crystal & space group & functional & formation enthalpy [eV per atom] \\
\hline
monoclinic Pd-Rh-Pt-Ag compound PdRh₄Pt₃Ag₄ & Cm, monoclinic & r2SCAN meta-GGA & 0.1 \\
tetragonal Mg-Zr-Ag compound MgZrAg & P4/nmm, tetragonal & MACE-MPA-0 (machine-learned potential) & -0.2 \\